DFT results

We ran HSE06 on NbIr3 [P63/mmc] (remark: doubtful: it includes the strain energy of another functional's geometry) and found that its ΔEf is -0.78 eV/atom. We ran HSE06 on Zr2TiTe6 [C2/m] (remark: doubtful: it includes the strain energy of another functional's geometry) and found that its ΔEf is -0.98 eV/atom. When NbV3S10 [Pm] is calculated with r²SCAN+D3(BJ), the ΔEf is -0.76 eV/atom. When Ni4ZnCuAl2 [Cmmm] is calculated with LDA (remark: doubtful: it includes the strain energy of another functional's geometry), the ΔEf is -0.46 eV/atom. When TiZr3N4 [Pmmm] is calculated with r2SCAN, the ΔEf is -1.90 eV/atom. When SrZnC2N4 [Cmcm] is calculated with PBEsol, the ΔEf is -0.49 eV/atom. When NaC2O2 [C2/m] is calculated with LDA (remark: doubtful: it includes the strain energy of another functional's geometry), the ΔEf is -1.12 eV/atom. We ran SevenNet-0 (machine-learned potential) on Tl2PtBr5Cl [I4mm] and found that its ΔEf is -0.74 eV/atom. When TaWCo4 [Cmmm] is calculated with PBEsol, the ΔEf is 0.00 eV/atom. We ran PET-OMat-S (machine-learned potential) on CsRb3Tl2Ag2Te4 [Pm] and found that its ΔEf is -0.65 eV/atom. When MoZr3STe7 [P3m1] is calculated with rVV10, the ΔEf is -0.71 eV/atom. We ran PBEsol on Ni3PdIn4 [Im-3m] and found that its ΔEf is -0.21 eV/atom. When InGaBP3 [P3m1] is calculated with AM05, the ΔEf is -0.02 eV/atom. We ran PBEsol on Y2RhPd [Fm-3m] and found that its ΔEf is -0.83 eV/atom. We ran r²SCAN+rVV10 on Zr6Cr3Ir2Au [Cmmm] and found that its ΔEf is -0.32 eV/atom. We ran PBEsol on NbRuC [P3m1] and found that its ΔEf is -0.11 eV/atom. When MgTaN2 [I41/amd] is calculated with HSE06, the ΔEf is -1.16 eV/atom. When Mg2Sb3As [C2] is calculated with rVV10, the ΔEf is -0.19 eV/atom. We ran PET-MAD-S 1.6 (machine-learned potential) on Cs2HgClBr3 [Immm] and found that its ΔEf is -1.59 eV/atom. When ScAgTe2 [P3m1] is calculated with r2SCAN, the ΔEf is -0.91 eV/atom. When Mg2SnGeO6 [R3] is calculated with MS2 (remark: doubtful: it includes the strain energy of another functional's geometry), the ΔEf is -2.31 eV/atom. When BaCoCuP2 [I-4m2] is calculated with HSE06, the ΔEf is -0.51 eV/atom. When Mg5PdAl [P4/mmm] is calculated with HSE06, the ΔEf is -0.27 eV/atom. We ran mBEEF on Co2RhAl3 [P4/mmm] and found that its ΔEf is -0.90 eV/atom. When Hg4TeS3 [P-43m] is calculated with PBEsol, the ΔEf is -0.14 eV/atom. When BeMg3S3Se [R3m] is calculated with r2SCAN, the ΔEf is -1.40 eV/atom. When Eu2Mg2SiGe [Pmc21] is calculated with PBEsol, the ΔEf is -0.57 eV/atom. When Mg5S4Te [I-4m2] is calculated with PBEsol, the ΔEf is -1.27 eV/atom. We ran rMS-RPBEl on Nb4PdAg [Cmmm] and found that its ΔEf is -0.10 eV/atom. When NaSe [P-62m] is calculated with PBEsol, the ΔEf is -0.80 eV/atom. In experiments on it, the formation enthalpy is -194.2 kJ/mol. When AgAlSTe [Cc] is calculated with PBEsol, the ΔEf is -0.50 eV/atom. When YTeF [P-6m2] is calculated with RPA@r²SCAN, the ΔEf is -2.82 eV/atom.